## initially bare Ni(100), after adsorbing 16.7 H per nm², 0.96 nm² cell
r²SCAN+rVV10 results
remark: from a provisional projection
⟨ICOHP⟩ of intact Ni–Ni back bonds, before modification, surface Ni sites taking up 4 added H: -1.15 eV
final-state average ICOHP of the unbroken back bonds to Ni of surface Ni atoms having 4 added H neighbors: -0.77 eV

## initially bare NiAl(110), after adsorbing 8.7 N per nm², 0.92 nm² cell
r²SCAN+rVV10 results
remark: a rebuilt layer, which a real surface needn't reach; from a provisional projection; r2SCAN+rVV10's magnetism here may be an artefact; this coverage is unstable against its neighbours, or a lower structure was missed
initial mean ICOHP of intact Al–Ni backbonds, surface Al later bonded to 2 added N: -1.40 eV
final-state average ICOHP of the unbroken back bonds to Ni of surface Al atoms having 2 added N neighbours: -1.13 eV